Q: What does HSE06 defect energies with mass action give for WSe2 doped to 10^19 cm⁻³ with niobium, grown at 1000 °C in 10^−3.5 bar of hydrogen with the anion chemical potential a fraction 0.3 of the way from the anion-poor to the anion-rich limit, and subsequently annealed at 425 °C (remark: an upper limit)?
A: The log10 of the compensating charge per cm³ is 12.

Q: What does HSE (33% exact exchange) defect energies with mass action give for CuI:Zn (N_Zn = 10^15 cm⁻³, T_growth = 200 °C, anion share = 0.85) (remark: an upper limit)?
A: The log10 of the compensating charge per cm³ is 12.